Calculated properties

Within HSE06-D3(BJ)//r2SCAN+rVV10, the ligand transfer F* + SiF2Cl2 → Cl* + SiF3Cl, which hands Cl to a top Si atom (originally bonded to 3 O and 1 F) on α-cristobalite SiO2(101) with an F coverage of 4.9 nm⁻² (A = 1.63 nm² per surface cell) (remark: r2SCAN+rVV10 missed its lab check on barriers) is found to have an activation barrier (from the adsorbed state) of 2.03 eV, a transition-state energy (relative to the separated reactants) of 1.65 eV, a reverse barrier (from the adsorbed products) of 1.93 eV and an overall barrier (largest rise from any state to a later one, desorption included) of 2.03 eV.